1. non-crystalline InGaZnO$_4$ formed by cooling at 270 kelvin per picosecond, O atom (bonded to 2 Ga and 1 Zn; 3.23 Å from the defect) at interstitial H (charge -1; as H on metal; nearest metals Ga at 1.6 Å, Zn at 2.3 Å, Zn at 2.5 Å, In at 3.1 Å and Ga at 3.1 Å): DFT (r2SCAN) (remark: not checked against measurements; a learned potential made the glass; usually not the lowest form at this charge; without the cell's charged background, about 0.2 eV higher per unit of positive charge; with the core hole its sign may differ) initial-state O 1s binding-energy shift (relative to its element's mean in the defect-free film) -0.06 eV, initial-state O 1s binding-energy shift (relative to the same atom without the defect) -0.18 eV